Simulation summary

Crystal  Case  Theory  Remark  Binding energy to a neighbouring Ti vacancy (positive if they attract) [eV]
Na substituting for Ti in amorphous TiB2  mean over sites  DFT-r2SCAN  not checked against measurements; a learned potential made the glass; sites were chosen for an easy hop of the host's atom  0.22